Simulation summary

We ran PBEsol on barium vanadium ruthenium oxide (BaVRuO6) in #149 (remark: not the ground state) and found that its volume is 14.1 Å³ per atom.
When CsKZn2As2 in P-3m1 is calculated with PET-MAD-S 1.6 (machine-learned potential) (remark: without LO-TO splitting), the top optical phonon is 232 cm⁻¹.
We ran HSE06 on a (11-20)-oriented surface of ordered Mg0.25Cd0.75S0.5Se0.5 in #160 (8.4 Å film) and found that its calculated band gap is 2.66 eV.
We ran HSEsol on the Ca-Mg-Cu compound CaMgCu in #57 and found that its density of states within about 0.4 eV of the Fermi level is 0.440 states/eV per atom.
When a (101)-oriented surface of Cs2PoCl2Br4 in #139 (6.3 Å film) is calculated with HISS+SOC, the electron affinity is 4.24 eV.
When I-site S (SI) in ordered CrSeCl0.5I0.5 in #25 (1 in 4) is calculated with rSCAN, the net spin moment of the cell is 23 μB and the largest spin moment on one atom is 3.132 μB.
When a (110)-oriented surface of Ni2B (dinickel boride) in #225 (8.5 Å film) is calculated with vdW-DF2 (remark: doubtful: it includes the strain energy of another functional's geometry), the surface energy is 1.65 J/m².
When Ge2TeS3 in C2 is calculated with PBEsol, the shear modulus (Hill average) is 11.74 GPa, the Young's modulus (Hill average) is 29.22 GPa, the highest zone-centre vibration of the computed cell is 379.6 cm⁻¹, the energy of mixing from GeS2 and GeTe2 in the I-42d structure is 14.66 meV/atom, the Poisson's ratio (Hill average) is 0.245 and the longitudinal speed of sound in a polycrystal is 2.987 km/s.
When ScNbFeGe2 in C2/m is calculated with HSE06 (remark: doubtful: it includes the strain energy of another functional's geometry), the energy of formation is -0.27 eV per atom.
When B-site P (PB) in cobalt gallium boride (Co21Ga2B6) in #225 (1 in 6) is calculated with HSE06 (remark: doubtful: it includes the strain energy of another functional's geometry), the substitution energy is -1.18 eV.
We ran PBEsol on the (110) surface of IrCu in P4/nmm (7.7 Å film) and found that its calculated band gap is 0.00 eV.
When Ni-site Zn (ZnNi) (site 2 of 3) in Mn-Fe-Pt-Ni compound MnFe3PtNi3 in #44 (16.7% Zn) is calculated with PBEsol, the density of states within about 0.4 eV of the Fermi level is 1.007 states/eV per atom, the spin polarisation near the Fermi level is -5.29 %, the net spin moment of the cell is 23.92 μB and the largest spin moment on one atom is 2.745 μB.
When the (001) surface of Sr3SiO in Pnma (3.5 Å film) is calculated with PBEsol, the surface energy is 0.72 J/m².
We ran HSE06 on the Ta-Ir compound Ta7Ir6 in #166 and found that its density of states within about 0.4 eV of the Fermi level is 0.660 states/eV per atom.
We ran HSE06 on a (001)-oriented surface of gallium aluminum nitride (Ga2Al5N7) in #12 (12.8 Å film) and found that its mean distance to the nearest neighbour is 1.962 Å, its distance between the film's outermost nuclei is 11.87 Å and its shortest distance between two atoms is 1.914 Å.
We ran SG4 on In-site Sn (SnIn) (site 2 of 2) in Au-Ag-In compound Au15AgIn4 in #123 (1 in 8) (remark: doubtful: it includes the strain energy of another functional's geometry) and found that its substitution energy is 0.27 eV.